Calculated properties

HSE06 hybrid DFT predicts that the indium–lithium complex (In_Ga–Li_Ga) in wurtzite gallium(III) nitride [#186] (charge -1, spin 1/2, about Cs symmetry, nucleus: Ga with 4 N at 1.93 to 1.97 Å, 1.94 Å from the atom with the most spin) has a quadrupole coupling eQVzz/h of ⁶⁹Ga of 15.7 MHz, a field-gradient asymmetry η of 0.37, a net spin on the atom (in its Voronoi cell) of -0.007 electrons, a net s spin on the atom (in its PAW sphere) of -0.005 electrons, a net p spin on the atom (in its PAW sphere) of -0.011 electrons and a net d spin on the atom (in its PAW sphere) of 0.007 electrons.